First-principles data

| crystal | case | functional | remark | EB(Al 2p3/2) (adsorbate-free surface E_vac = 0, calibrated to one experimental line) [eV] |
|---|---|---|---|---|
| α-Al2O3(0001) after hydroxylation, with 5.1 OH/nm² in terminal and 5.1 OH/nm² in bridging positions | surface Al atom (bonded to 5 O; 1.6 Å below the adsorbate-free surface's top heavy atom) beside reacted BCl3 (split into BCl2 (on O) and Cl (on Al)), areal coverage of 0.73 per square nanometer | r²SCAN ΔSCF on r²SCAN+rVV10 geometries | its lab check passed, but had no case like this; its calibration, in a metal, may not carry over; other products may be lower | 80.35 |